With M06-SX, we obtain for a vanadium substitutional on Ti in gadolinium titanate [Fd$\bar{3}$m] (on 1 of 8 sublattice sites) a calculated gap between filled and empty levels of 3.672 eV, a net spin moment of the cell of 57 μB and a largest spin moment on one atom of 6.887 μB.

With DD-RSH-CAM, we obtain for a neutral missing Na atom (site 4 of 4) in Fe1 Na4 O3 [Cc] (32-atom simulation cell) a largest spin moment on one atom of 3.718 μB.

Calculations on Re substituting for Mg in MgC2 [P42/mnm] (1 in 16) with HSE06 (remark: doubtful: two programs disagree under PBEsol) yield a largest spin moment on one atom of 0.563 μB.

Calculations on a Te substitutional on Se (next to 2 Cd and 2 Zn) in Cd1 Se4 Zn3 [Amm2] (on 1 of 16 sublattice sites) with HSE06 (remark: doubtful: it includes the strain energy of another functional's geometry) yield a substitution energy of 0.7 eV.

Calculations on Al2 In2 P1 Sb3 [Cm] with PET-MAD-S 1.6 (machine-learned potential) yield a bulk modulus of 51 GPa.

With PBEsol+DMFT, we obtain for Au1 Cu1 Ni2 Te8 [C2/m] a largest lasting moment of a d shell in the paramagnet of 0.118 μB, a largest instantaneous moment of a d shell of 1.023 μB and a mass enhancement of the quasiparticles of 1.122.

With r2SCAN, we obtain for a neutral Rb-on-K antisite in K1 Nb1 O4 Rb2 [I$\bar{4}$2m] (32-atom simulation cell) a mean outward shift of the defect site's first shell of neighbours of 0.048 Å and a largest shift of a host atom of 0.073 Å.

With r2SCAN+SOC, we obtain for a Zr substitutional on La in Bi5 Hf1 La3 [P6$_{3}$/mcm] (on 1 of 12 sublattice sites) (remark: doubtful: it includes the strain energy of another functional's geometry) a substitution energy of 2.7 eV.

Calculations on the (010) surface of CdHgZn2Te4 [Cm] (11.1 Å film) with PBEsol+D3(BJ) yield an electron affinity of 3.8 eV.

With MS-PBEl, we obtain for a neutral Au-on-Pt antisite (site 3 of 3) in Au1 La4 Pt3 [Pmm2] (32-atom simulation cell) a density of states within about 0.4 eV of the Fermi level of 0.753 states/eV per atom.

With BEEF-vdW, we obtain for B2 Fe1 Mn2(101) [P4/mbm] (9.0 Å thick film) a density of states within about 0.2 eV of the Fermi level of 0.746 states/eV per atom, a spin polarisation near the Fermi level of 19.01 % and a largest spin moment on one atom of 3.141 μB.

Calculations on C1 Co1 Zr1(10$\bar{1}$0) [P$\bar{6}$2m] (15.4 Å thick film) with PBEsol yield a work function of 3.1 eV.